DFT (r2SCAN) run on Ga2IrNiFe2Mn2 in P-4m2, no. 115 finished: modulus of the Mn atomic spin moment with SO coupling = 3.33 μB, modulus of the Ni atomic spin moment with SO coupling = 0.55 μB
r2SCAN+U run on PuUCl6 in R-3, no. 148 finished: modulus of the U atomic spin moment with SO coupling = 2.58 μB, modulus of the Pu atomic spin moment with SO coupling = 4.60 μB, net spin magnetic moment including spin–orbit interaction = 7.75 μB per formula unit
r2SCAN+rVV10 run on SnPaI6 in C2/m, no. 12 finished: modulus of the Pa atomic spin moment with SO coupling = 0.96 μB
r2SCAN+U run on Bi3FeMo2O12 in C2/c finished: modulus of the Fe atomic spin moment with SO coupling = 3.84 μB
DFT (r2SCAN) run on CoRu2Ir9 in P4/mmm finished: modulus of the Co atomic spin moment with SO coupling = 1.98 μB
r2SCAN+rVV10 run on Ta2VTe2Se4 in P3m1 finished: modulus of the Ta atomic spin moment with SO coupling = 0.32 μB, modulus of the V atomic spin moment with SO coupling = 1.18 μB, net spin magnetic moment including spin–orbit interaction = 2.26 μB per formula unit
DFT (r2SCAN) run on Eu4CmS5 in I4/mmm finished: modulus of the Eu atomic spin moment with SO coupling = 6.73 μB, magnitude of the Cm spin magnetic moment with spin-orbit coupling = 6.51 μB, net spin magnetic moment including spin–orbit interaction = 21.01 μB per formula unit
r2SCAN+U run on KMgNpCl6 in P-31c finished: modulus of the Np atomic spin moment with SO coupling = 3.58 μB, net spin magnetic moment including spin–orbit interaction = 3.88 μB per formula unit
DFT (r2SCAN) run on Gd2Co2Hg in Cmmm finished: modulus of the Gd atomic spin moment with SO coupling = 7.23 μB, modulus of the Co atomic spin moment with SO coupling = 1.56 μB, net spin magnetic moment including spin–orbit interaction = 12.63 μB per formula unit
DFT (r2SCAN) run on Pt8Mn2P in P4/mmm, no. 123 finished: modulus of the Mn atomic spin moment with SO coupling = 4.11 μB, net spin magnetic moment including spin–orbit interaction = 9.35 μB per formula unit
DFT (r2SCAN) run on Co2MnW in P4/mmm, no. 123 finished: modulus of the Mn atomic spin moment with SO coupling = 3.57 μB, modulus of the Co atomic spin moment with SO coupling = 1.59 μB, net spin magnetic moment including spin–orbit interaction = 6.72 μB per formula unit
DFT (r2SCAN) run on CoNi2Ir in P2/m finished: modulus of the Co atomic spin moment with SO coupling = 1.95 μB, modulus of the Ir atomic spin moment with SO coupling = 0.51 μB, net spin magnetic moment including spin–orbit interaction = 3.80 μB per formula unit